formula, space group, case, theory, remark, distance from the Ge defect atom to the nearest Si site of the perfect lattice [Å]
cubic nickel disilicide (NiSi2), Fm-3m, Ge on Si's site near Si on Ni's site, DFT (r2SCAN), the real crystal may never be dilute in its defects, 0.09